First-principles data

Q: What does DFT-PBE give for MoCoTa [P3m1, trigonal]?
A: The net magnetic moment is 0.68 μB per atom.

Task: estimate the LAK result for the Ge2BiSbTe5(010) surface [Cm, monoclinic] (12.1 Å film).
Answer: calculated band gap 0.69 eV

Q: What does MS2 give for Ga5N2Sb3 [C2, monoclinic]?
A: The calculated band gap is 0.00 eV.

Task: estimate the DFT-PBEsol result for the FeMnB2(100) surface [Pmn2_1, orthorhombic] (4.4 Å film).
Answer: surface energy 3.56 J/m²

Q: What does DFT-PBE give for a (110) slab of TlAgTiMg (about 10 Å thick) (remark: doubtful)?
A: The density of states at the Fermi level is 0.779 states/eV per atom.

Task: estimate the rVV10 result for a neutral W-on-Se antisite (site 1 of 3) in WNbSe3Te [P3m1, trigonal] (24-atom cell, from the pure elements).
Answer: formation energy 5.01 eV

Q: What does DFT-r2SCAN give for a neutral N vacancy in NbW2CN2 [P-6m2] (24-atom cell, from the pure elements) (remark: doubtful: it includes the strain energy of another functional's geometry)?
A: The formation energy is 3.25 eV.

Q: What does r2SCAN+D3(BJ) give for an ultrathin sheet of ordered MoS1.5Se0.5 [Pm, monoclinic] (2 layers) (remark: doubtful)?
A: The ionization potential is 5.92 eV.